DFT results

| Formula | Case | Functional | Remark | Minimum Ta-N distance from the solute [Å] | Minimum Ta-Mo distance from the solute [Å] | Minimum Ta-Ti distance from the solute [Å] | Bader charge of the Ta solute [e] | Voronoi cell volume of the Ta solute [Å^3] |
|---|---|---|---|---|---|---|---|---|
| Ta segregated to the coincidence interface between Mo(001) and TiN(001) | minimum-energy site, areal solute density 1/0.79 nm⁻², commensurate 8:9 surface cells, θ = 45°, ε(TiN) = -0.7%, -0.7% | r²SCAN | an idealized interface, with no sites tried inside the TiN | 2.32 | 2.81 | 3.16 | 0.92 | 18.0 |